We ran r²SCAN+rVV10 on Sb cluster with 4 atoms on Pt(111) (energetically best arrangement flat on the substrate) (remark: the program warned about an electronic state) and found that its shortest Sb-Sb distance in the cluster is 3.42 Å, its minimum distance to surface Pt atoms is 2.53 Å, its Σq_Bader over the cluster atoms is 2.74 e, its μ_spin(cluster), Hirshfeld is 0.0 μB and its cluster/support interaction energy with the isolated cluster kept at its adsorbed geometry (positive for attraction) is 15.93 eV.